Simulation summary

PBE gives Pb2HfTiO6 (space group P4/mmm) a ΔEf of -2.35 eV atom⁻¹.
PBEsol predicts that ordered InP0.2As0.8 (space group R3m, no. 160) has a ΔEf of -0.19 eV atom⁻¹.
PBE predicts that Cu2AuSn (space group F-43m, no. 216) has a ΔEf of 0.12 eV atom⁻¹.
PET-OMat-S (machine-learned potential) gives Pb4Hg4S7Se (space group Cm) a ΔEf of -0.25 eV atom⁻¹.
PBE predicts that LiPd7 (space group Fm-3m, no. 225) has a ΔEf of -0.15 eV atom⁻¹.
rev-vdW-DF2 gives tungsten disulphide (space group Pa-3, no. 205) a ΔEf of -0.31 eV atom⁻¹. In the lab, WS2 (P63/mmc) shows a formation enthalpy of -62 kcal/mol (298 K).
PBE+D3(BJ) predicts that ordered Al0.75Ga0.25P (space group P-43m, no. 215) has a ΔEf of -0.54 eV atom⁻¹.
PBE gives NiAl2 (space group P-3m1) (remark: doubtful: it includes the strain energy of another functional's geometry) a ΔEf of -0.30 eV atom⁻¹.
PBE predicts that Sr2CaTi2O7 (space group I4mm, no. 107) has a ΔEf of -3.11 eV atom⁻¹.
MACE-MPA-0 (machine-learned potential) gives fct CoPt a ΔEf of -0.09 eV atom⁻¹.
SevenNet-l3i5 (machine-learned potential) predicts that Mn2FeCo (space group Pmmm, no. 47) (remark: doubtful: it relaxed to a cell whose proportions differ from the given one's by over 8%) has a ΔEf of 0.05 eV atom⁻¹.
MACE-MPA-0 (machine-learned potential) predicts that CdPb3Cu2O6 (space group P4mm, no. 99) (remark: doubtful: it includes the strain energy of another functional's geometry) has a ΔEf of -0.94 eV atom⁻¹.
r2SCAN predicts that TaNb (space group R-3m) (remark: doubtful: it includes the strain energy of another functional's geometry) has a ΔEf of 0.29 eV atom⁻¹.
PBE+D2 predicts that TiSiC2 (space group P3m1, no. 156) has a ΔEf of -0.16 eV atom⁻¹.
LDA predicts that Ca2TaO4 (space group Cmce, no. 64) has a ΔEf of -3.40 eV atom⁻¹.
PBEsol predicts that Pt6AgIn (space group P4/mmm, no. 123) has a ΔEf of -0.16 eV atom⁻¹.